{"compound": "Cs2Li3AgCl4I2", "space_group": "P1", "method": "r2SCAN", "atomic volume [Å3/atom]": 32}
{"compound": "Cs2PbSe2O8", "space_group": "R-3m", "method": "r2SCAN", "atomic volume [Å3/atom]": 18}
{"compound": "Rh2OsNb", "space_group": "C2/m", "method": "r2SCAN", "atomic volume [Å3/atom]": 15}
{"compound": "ScPt2Al3", "space_group": "P6/mmm", "method": "r2SCAN+SOC", "atomic volume [Å3/atom]": 17}
{"compound": "RhAl7", "space_group": "P4/mmm", "method": "TPSS", "atomic volume [Å3/atom]": 15}
{"compound": "NaMgHgSb", "space_group": "F-43m", "method": "r2SCAN+rVV10", "atomic volume [Å3/atom]": 24}
{"compound": "NiCuGaAl", "space_group": "F-43m", "method": "r2SCAN", "atomic volume [Å3/atom]": 12}
{"compound": "Zn4OS3", "space_group": "Pmn21", "method": "vdW-DF3-opt2", "atomic volume [Å3/atom]": 17}